Computed values

magnesium aluminate spinel
functional: DFT-PBEsol
energy of formation: -3.05 eV/atom
lab value: formation enthalpy -2299.3 kJ/mol (spinel, 298 K)

ScInN2 in R-3m
functional: DFT (LDA)
energy of formation: -1.14 eV/atom